First-principles data

1. V_O–S complex near the a-HfO<sub>2</sub>/a-InGaZn<sub>4</sub>O<sub>7</sub> interface, 0.2 Å from interface 1 on the amorphous HfO<sub>2</sub> side: r²SCAN (remark: one site in one model; one charge is only metastable; includes a wider rearrangement of the stack; the same calculation in HSE06 missed its lab check) defect level (+4/+3) above E<sub>V</sub> of a-InGaZn<sub>4</sub>O<sub>7</sub> 2.05 eV, defect level (+4/0) above E<sub>V</sub> of a-InGaZn<sub>4</sub>O<sub>7</sub> 1.40 eV, defect level (+2/+1) above E<sub>V</sub> of a-InGaZn<sub>4</sub>O<sub>7</sub> 1.88 eV
2. interstitial O near the interface of amorphous Al2O3 on amorphous InGaZn4O7, 2.5 Å into the amorphous InGaZn4O7 from interface 2, bonded to 3 In at charge 0, bonded to 3 In at charge -2: r²SCAN (remark: one site in one model; a metastable level in HSE06; the glass itself may hold the carrier; includes a wider rearrangement of the stack; not converged with the cell's size; the same calculation in HSE06 missed its lab check) defect level (-1/-2) above E<sub>V</sub> of a-InGaZn<sub>4</sub>O<sub>7</sub> 0.76 eV